r²SCAN predicts that orthorhombic Ga2IrLa5 in Pbam, no. 55 has a bare plasma frequency ω_pl of 1.93 eV, a v_F,rms of 2.24 ×10⁵ m/s, a ρ_0λ product of 31.6 ×10⁻¹⁶ Ω m², an ω_p,min of 1.86 eV, a maximum plasma energy ħω_p of 1.99 eV and a resistivity–mean free path product along the best axis of 30.1 ×10⁻¹⁶ Ω m².
r²SCAN gives cubic S8Y7 in Fm-3m, no. 225 a bare plasma frequency ω_pl of 4.39 eV, a v_F,rms of 7.16 ×10⁵ m/s and a ρ_0λ product of 19.5 ×10⁻¹⁶ Ω m².
r²SCAN gives hexagonal CaSr2Zn6 in P6/mmm, no. 191 a bare plasma frequency ω_pl of 5.76 eV, a v_F,rms of 6.91 ×10⁵ m/s, a ρ_0λ product of 11.2 ×10⁻¹⁶ Ω m², an ω_p,min of 5.43 eV, a maximum plasma energy ħω_p of 5.91 eV and a resistivity–mean free path product along the best axis of 10.9 ×10⁻¹⁶ Ω m².
r²SCAN predicts that monoclinic Au4Ga2Sr3 in C2/m, no. 12 has a bare plasma frequency ω_pl of 3.34 eV, a v_F,rms of 4.49 ×10⁵ m/s, a ρ_0λ product of 22.6 ×10⁻¹⁶ Ω m², an ω_p,min of 2.56 eV, a maximum plasma energy ħω_p of 4.12 eV and a resistivity–mean free path product along the best axis of 15.1 ×10⁻¹⁶ Ω m².
r²SCAN predicts that rhombohedral Co3Cu in R-3m, no. 166 has a bare plasma frequency ω_pl of 7.11 eV, a v_F,rms of 5.48 ×10⁵ m/s, a ρ_0λ product of 6.92 ×10⁻¹⁶ Ω m², an ω_p,min of 6.46 eV, a maximum plasma energy ħω_p of 7.42 eV and a resistivity–mean free path product along the best axis of 6.09 ×10⁻¹⁶ Ω m².
r²SCAN predicts that Ta9W in P21/m has a bare plasma frequency ω_pl of 5.51 eV, a v_F,rms of 4.36 ×10⁵ m/s, a ρ_0λ product of 7.73 ×10⁻¹⁶ Ω m², an ω_p,min of 5.38 eV, a maximum plasma energy ħω_p of 5.66 eV and a resistivity–mean free path product along the best axis of 7.19 ×10⁻¹⁶ Ω m².
r²SCAN gives monoclinic Co2Te5 in C2/c, no. 15 a bare plasma frequency ω_pl of 2.26 eV, a v_F,rms of 3.53 ×10⁵ m/s, a ρ_0λ product of 37.0 ×10⁻¹⁶ Ω m², an ω_p,min of 2.05 eV, a maximum plasma energy ħω_p of 2.46 eV and a resistivity–mean free path product along the best axis of 33.5 ×10⁻¹⁶ Ω m².
r²SCAN predicts that CaPd2In5 in Immm has a bare plasma frequency ω_pl of 4.96 eV, a v_F,rms of 8.54 ×10⁵ m/s, a ρ_0λ product of 17.9 ×10⁻¹⁶ Ω m², an ω_p,min of 4.52 eV, a maximum plasma energy ħω_p of 5.50 eV and a resistivity–mean free path product along the best axis of 14.9 ×10⁻¹⁶ Ω m².
r²SCAN predicts that monoclinic La4Sc2Y5 in C2/m, no. 12 has a bare plasma frequency ω_pl of 1.86 eV, a v_F,rms of 1.75 ×10⁵ m/s, a ρ_0λ product of 26.9 ×10⁻¹⁶ Ω m², an ω_p,min of 1.52 eV, a maximum plasma energy ħω_p of 2.34 eV and a resistivity–mean free path product along the best axis of 17.6 ×10⁻¹⁶ Ω m².
r²SCAN gives tetragonal Cu3Ni in I4/mmm, no. 139 a bare plasma frequency ω_pl of 4.91 eV, a v_F,rms of 5.56 ×10⁵ m/s, a ρ_0λ product of 12.7 ×10⁻¹⁶ Ω m², an ω_p,min of 4.64 eV, a maximum plasma energy ħω_p of 5.04 eV and a resistivity–mean free path product along the best axis of 12.0 ×10⁻¹⁶ Ω m².
r²SCAN+rVV10 gives tetragonal BaSbSc in I4/mmm, no. 139 a bare plasma frequency ω_pl of 1.77 eV, a v_F,rms of 2.48 ×10⁵ m/s, a ρ_0λ product of 42.7 ×10⁻¹⁶ Ω m², an ω_p,min of 0.75 eV, a maximum plasma energy ħω_p of 2.10 eV and a resistivity–mean free path product along the best axis of 31.0 ×10⁻¹⁶ Ω m².
r²SCAN gives tetragonal AlLa2Pd in P4/mmm, no. 123 a bare plasma frequency ω_pl of 3.51 eV, a v_F,rms of 5.01 ×10⁵ m/s, a ρ_0λ product of 21.1 ×10⁻¹⁶ Ω m², an ω_p,min of 3.40 eV, a maximum plasma energy ħω_p of 3.57 eV and a resistivity–mean free path product along the best axis of 20.4 ×10⁻¹⁶ Ω m².
r²SCAN predicts that Y2CrAgC in P4/mmm has a bare plasma frequency ω_pl of 3.25 eV, a v_F,rms of 4.69 ×10⁵ m/s, a ρ_0λ product of 22.9 ×10⁻¹⁶ Ω m², an ω_p,min of 2.83 eV, a maximum plasma energy ħω_p of 3.96 eV and a resistivity–mean free path product along the best axis of 16.5 ×10⁻¹⁶ Ω m².
r²SCAN+rVV10 gives Ba2Cd in I4/mmm a bare plasma frequency ω_pl of 3.49 eV, a v_F,rms of 4.47 ×10⁵ m/s, a ρ_0λ product of 19.0 ×10⁻¹⁶ Ω m², an ω_p,min of 3.15 eV, a maximum plasma energy ħω_p of 3.65 eV and a resistivity–mean free path product along the best axis of 17.3 ×10⁻¹⁶ Ω m².
r²SCAN gives monoclinic Mn3P2Sr in C2/m, no. 12 a bare plasma frequency ω_pl of 1.58 eV, a v_F,rms of 2.45 ×10⁵ m/s, a ρ_0λ product of 50.4 ×10⁻¹⁶ Ω m², an ω_p,min of 0.41 eV, a maximum plasma energy ħω_p of 2.63 eV and a resistivity–mean free path product along the best axis of 18.6 ×10⁻¹⁶ Ω m².
r²SCAN predicts that Rh4Zn3Si in I4/mmm has a bare plasma frequency ω_pl of 5.95 eV, a v_F,rms of 8.09 ×10⁵ m/s, a ρ_0λ product of 11.9 ×10⁻¹⁶ Ω m², an ω_p,min of 5.72 eV, a maximum plasma energy ħω_p of 6.06 eV and a resistivity–mean free path product along the best axis of 11.4 ×10⁻¹⁶ Ω m².
r²SCAN gives tetragonal Fe2GaInIr2Ti2 in P-4m2, no. 115 a bare plasma frequency ω_pl of 2.82 eV, a v_F,rms of 3.64 ×10⁵ m/s, a ρ_0λ product of 24.3 ×10⁻¹⁶ Ω m², an ω_p,min of 2.69 eV, a maximum plasma energy ħω_p of 3.08 eV and a resistivity–mean free path product along the best axis of 20.7 ×10⁻¹⁶ Ω m².
r²SCAN gives MgNi2Al3 in P4/mmm a bare plasma frequency ω_pl of 6.00 eV, a v_F,rms of 7.37 ×10⁵ m/s, a ρ_0λ product of 10.4 ×10⁻¹⁶ Ω m², an ω_p,min of 5.08 eV, a maximum plasma energy ħω_p of 6.41 eV and a resistivity–mean free path product along the best axis of 8.93 ×10⁻¹⁶ Ω m².
r²SCAN predicts that orthorhombic Ag2CuLa3 in Cmmm, no. 65 has a bare plasma frequency ω_pl of 4.30 eV, a v_F,rms of 5.27 ×10⁵ m/s, a ρ_0λ product of 14.4 ×10⁻¹⁶ Ω m², an ω_p,min of 3.96 eV, a maximum plasma energy ħω_p of 4.48 eV and a resistivity–mean free path product along the best axis of 13.2 ×10⁻¹⁶ Ω m².
r²SCAN predicts that SrIrInGa in R3m has a bare plasma frequency ω_pl of 3.83 eV, a v_F,rms of 6.39 ×10⁵ m/s, a ρ_0λ product of 24.9 ×10⁻¹⁶ Ω m², an ω_p,min of 1.99 eV, a maximum plasma energy ħω_p of 4.47 eV and a resistivity–mean free path product along the best axis of 18.8 ×10⁻¹⁶ Ω m².
r²SCAN predicts that monoclinic Au2BaSr3 in C2/m, no. 12 has a bare plasma frequency ω_pl of 1.84 eV, a v_F,rms of 2.92 ×10⁵ m/s, a ρ_0λ product of 46.2 ×10⁻¹⁶ Ω m², an ω_p,min of 1.80 eV, a maximum plasma energy ħω_p of 1.92 eV and a resistivity–mean free path product along the best axis of 45.1 ×10⁻¹⁶ Ω m².
r²SCAN predicts that orthorhombic Ir2MoRh in Ama2, no. 40 has a bare plasma frequency ω_pl of 5.00 eV, a v_F,rms of 4.70 ×10⁵ m/s, a ρ_0λ product of 9.96 ×10⁻¹⁶ Ω m², an ω_p,min of 4.60 eV, a maximum plasma energy ħω_p of 5.31 eV and a resistivity–mean free path product along the best axis of 9.24 ×10⁻¹⁶ Ω m².
r²SCAN gives tetragonal MgRh4Si3Y2 in P-4m2, no. 115 a bare plasma frequency ω_pl of 3.85 eV, a v_F,rms of 3.83 ×10⁵ m/s, a ρ_0λ product of 14.7 ×10⁻¹⁶ Ω m², an ω_p,min of 3.35 eV, a maximum plasma energy ħω_p of 4.08 eV and a resistivity–mean free path product along the best axis of 12.7 ×10⁻¹⁶ Ω m².
r²SCAN+rVV10 predicts that NaCl-type erbium bismuthide has a bare plasma frequency ω_pl of 2.39 eV, a v_F,rms of 7.57 ×10⁵ m/s and a ρ_0λ product of 66.8 ×10⁻¹⁶ Ω m².
r²SCAN predicts that La4MgGa2 in R-3m has a bare plasma frequency ω_pl of 2.65 eV, a v_F,rms of 2.91 ×10⁵ m/s, a ρ_0λ product of 21.6 ×10⁻¹⁶ Ω m², an ω_p,min of 2.60 eV, a maximum plasma energy ħω_p of 2.67 eV and a resistivity–mean free path product along the best axis of 20.9 ×10⁻¹⁶ Ω m².
r²SCAN gives Y3CoSi3 in C2/m a bare plasma frequency ω_pl of 1.35 eV, a v_F,rms of 1.60 ×10⁵ m/s, a ρ_0λ product of 53.4 ×10⁻¹⁶ Ω m², an ω_p,min of 1.01 eV, a maximum plasma energy ħω_p of 1.50 eV and a resistivity–mean free path product along the best axis of 45.0 ×10⁻¹⁶ Ω m².
r²SCAN predicts that tetragonal Ge4Ir3Mg2Ni in P-4m2, no. 115 has a bare plasma frequency ω_pl of 3.77 eV, a v_F,rms of 4.69 ×10⁵ m/s, a ρ_0λ product of 17.5 ×10⁻¹⁶ Ω m², an ω_p,min of 2.84 eV, a maximum plasma energy ħω_p of 4.16 eV and a resistivity–mean free path product along the best axis of 14.2 ×10⁻¹⁶ Ω m².
r²SCAN gives rhombohedral AsScSeY in R3m, no. 160 a bare plasma frequency ω_pl of 3.10 eV, a v_F,rms of 3.76 ×10⁵ m/s, a ρ_0λ product of 20.5 ×10⁻¹⁶ Ω m², an ω_p,min of 1.52 eV, a maximum plasma energy ħω_p of 3.65 eV and a resistivity–mean free path product along the best axis of 15.3 ×10⁻¹⁶ Ω m².
r²SCAN predicts that orthorhombic Ni2P3Pd4 in Amm2, no. 38 has a bare plasma frequency ω_pl of 3.88 eV, a v_F,rms of 3.74 ×10⁵ m/s, a ρ_0λ product of 13.9 ×10⁻¹⁶ Ω m², an ω_p,min of 3.62 eV, a maximum plasma energy ħω_p of 4.16 eV and a resistivity–mean free path product along the best axis of 13.3 ×10⁻¹⁶ Ω m².
r²SCAN predicts that tetragonal CuNiPt4 in P4/mmm, no. 123 has a bare plasma frequency ω_pl of 6.78 eV, a v_F,rms of 6.15 ×10⁵ m/s, a ρ_0λ product of 7.29 ×10⁻¹⁶ Ω m², an ω_p,min of 5.89 eV, a maximum plasma energy ħω_p of 7.18 eV and a resistivity–mean free path product along the best axis of 6.45 ×10⁻¹⁶ Ω m².
r²SCAN predicts that trigonal C2ScSn2Zr3 in P3m1, no. 156 has a bare plasma frequency ω_pl of 4.17 eV, a v_F,rms of 5.85 ×10⁵ m/s, a ρ_0λ product of 17.5 ×10⁻¹⁶ Ω m², an ω_p,min of 2.66 eV, a maximum plasma energy ħω_p of 4.75 eV and a resistivity–mean free path product along the best axis of 14.2 ×10⁻¹⁶ Ω m².
Experiment gives Ag (Fm-3m) a plasma energy of 9.01 eV. r²SCAN predicts that 4H-Ag in P63/mmc has a bare plasma frequency ω_pl of 8.98 eV, a v_F,rms of 14.2 ×10⁵ m/s, a ρ_0λ product of 8.84 ×10⁻¹⁶ Ω m², an ω_p,min of 8.61 eV, a maximum plasma energy ħω_p of 9.16 eV and a resistivity–mean free path product along the best axis of 8.32 ×10⁻¹⁶ Ω m².